1. Sr-Ir-Rh-Ga compound SrIrRh2Ga4 [R-3m, No. 166]: HISS computed band-gap energy 0.00 eV